Simulation summary

[PET-OMat-S (machine-learned potential)] MoSeS, sheet (remark: doubtful: the cell and its end members may not have kept one structure): ΔE_mix vs. isostructural 2D MoS₂ and 2D MoSe₂ = -2.875 meV/atom